C13H9BCl3N in P-1 by r2SCAN+rVV10 => elastic constant C45 1.5 GPa, elastic constant C46 -1.9 GPa, elastic constant C56 0.0 GPa